HSE06 run on alpha-Al2O3 (R-3c), Pt dopant on an Al site (Pt_Al), charge +1 finished: Pt-O bond length (6 nearest O atoms) = 1.98 Å, Pt–O stretching force constant for the 6 nearest O neighbors = 16.6 eV/Å²
HSE06 run on ZnInGaO4 (R3m), Pt on Zn's site, ordered model, charge +2, 2 unpaired electrons (remark: its small supercell probably lowers the symmetry) finished: shortest Pt–O interatomic distance = 1.99 Å, bond-stretching force constant k between Pt and its nearest O neighbor = 11.5 eV/Å², distance from Pt to each of its 2nd to 4th closest O neighbours = 2.01 Å, k_stretch(Pt–O) for the 2nd–4th closest O atoms to Pt = 7.6 eV/Å², 5th shortest Pt–O interatomic distance = 2.04 Å, spring constant along the line from platinum to the 5th closest oxygen atom = 9.7 eV/Å²
HSE06 run on MgO, Pt dopant on a Mg site (Pt_Mg), charge +2 finished: Pt-O bond length (6 nearest O atoms) = 2.03 Å, Pt–O stretching force constant for the 6 nearest O neighbors = 12.9 eV/Å²